Calculated properties

1. clean Rh(111) surface, surface Rh atom (bonded to 9 Rh, and to S of the adsorbate; 0.1 Å above the adsorbate-free surface's top heavy atom; one of 3 alike) beside reacted COS (split into CO (on Rh) and S (on Rh)), adsorbate coverage of 1.01 per nm²: r²SCAN ΔSCF on r²SCAN+rVV10 geometries (remark: its lab check passed, but had no case like this; other products may be lower) EB(Rh 3d5/2) (EF = 0, calibrated to one experimental line) 307.09 eV, ΔEB(Rh 3d5/2) relative to the substrate line -0.13 eV, initial-state contribution to the Rh 3d5/2 core-level shift relative to the substrate peak -0.28 eV, final-state component of the Rh 3d5/2 CLS (referenced to the substrate line) 0.15 eV